DFT results

Crystal  Case  Functional  Remark  IR band strength gained per cell, quoted for a single line with the same peak height [km/mol]
amorphous Si3N4 surface terminated with 4.3 NH2 and 4.3 NH groups per nm²  gain peak (mostly the antisymmetric C-H stretch of CH3 bonded to N) in the infrared difference spectrum (after less before, reacting groups only, field normal to the surface, 20 cm-1 line width) of the step N-H* + Hf(NMe2)4 → N-Hf(NMe2)3* + HNMe2, 1.2 nm² supercell  r2SCAN+rVV10  not checked against measurements; one small patch, and a learned potential made the glass; the product may have lower forms  47